When EuSi2 (I41/amd) is measured, a = 4.304, c = 13.65 Å (α-ThSi2 type, high-pressure high-temperature synthesised form, X-ray diffraction) and the density is 5.46 g/cm³ (tetragonal). According to PBE, europium disilicide (space group I4_1/amd, no. 141) has a lattice parameter a of 4.242 Å, a c of 13.70 Å, a crystal density of 5.606 g cm⁻³ and an avg. NN distance r_NN of 2.578 Å.